Calculations on the neutral V_{Sc} defect (site 2 of 2) in Sc2GaAl2N5 (space group R3m) (40 atoms/cell) with LDA (remark: doubtful) yield a net spin magnetisation per cell of 0.916 μ_B. Calculations on SrAgIn (space group P-62m) with vdW-DF-cx yield an electronic DOS in a window of about ±0.2 eV centered on the Fermi energy of 0.600 states/eV per atom. Calculations on Ga2Al5GeSb8 (space group P1) (dopants on nearby sites) with r²SCAN yield a calculated largest spacing between adjacent energy levels near the Fermi level of 0.359 eV and a calculated energy of the lowest unoccupied state relative to the highest occupied state of 0.000 eV. With r2SCAN+D4+SOC, we obtain for S substituting for Te (next to 4 Cd) in Cd3Hg2Te5 (space group Cm) (1 in 15) (remark: doubtful: it includes the strain energy of another functional's geometry) a substitutional energy of -0.4 eV. Calculations on a 2D sheet of PbMn2Br6 (space group C2/m) (2-layer-thick film) with TASK yield a me* of 2.50 m_0. With PBEsol, we obtain for CsCuCdSeS (space group C2/m) a mean electronic dielectric constant ε∞ of 5.432 and an orientationally averaged refractive index in the long-wavelength limit of 2.331. With r²SCAN, we obtain for a neutral Al-on-Au antisite (4-fold site) in LaAu4ZnAl2 (space group R-3m) (32-atom cell, from the pure elements) a formation enthalpy of 0.9 eV. Calculations on the neutral Sr_{La} defect (site 2 of 3) in SrLa3Au4 (space group P4/mmm) (32-atom simulation cell, with respect to the elemental phases) with r2SCAN+SOC (remark: doubtful: it includes the strain energy of another functional's geometry) yield a formation enthalpy of 0.1 eV. Calculations on the (010) facet of Ti5TaN6 (space group C2/m) (4.5 Å slab) with r²SCAN yield an avg. NN distance rNN of 2.058 angstrom, a slab thickness between the outermost nuclei of 2.958 angstrom and a minimum distance between any two atoms of 2.011 angstrom. Calculations on the Bi_{Zr} defect in Co2ZrSi2 (space group I4/mmm) (substituted fraction x = 1/5) with HSE06 yield a substitutional energy of 5.0 eV. With HISS, we obtain for Ca2ScAg3 (space group P4/mmm) an electronic DOS in a window of about ±0.4 eV centered on the Fermi energy of 0.562 states/eV per atom. With GAM, we obtain for Zn substituting for Cu in ScCu4Sn (space group F-43m) (1 in 16) an electronic DOS in a window of about ±0.4 eV centered on the Fermi energy of 0.577 states/eV per atom. With EAM (force field), we obtain for the (100) surface of MoCo2Ni (space group I-4m2) (3.5 Å film) a surface energy σ of 2.0 J/m2. With r2SCAN+D3(BJ), we obtain for the neutral V_{Se} defect (site 3 of 5) in Ga8Te3Se5 (space group Cm) (32-atom simulation cell, with respect to the elemental phases) a formation enthalpy of 3.4 eV. Calculations on the Sb_{P} defect in AgZnPO4 (space group I-4) (substituted fraction x = 1/5) with PBEsol yield a calculated largest spacing between adjacent energy levels near the Fermi level of 1.156 eV and a calculated energy of the lowest unoccupied state relative to the highest occupied state of 1.156 eV. With HISS, we obtain for a 2D sheet of YClBr2 (space group C2/m) (2-layer-thick film) a calculated Eg (direct) of 5.904 eV.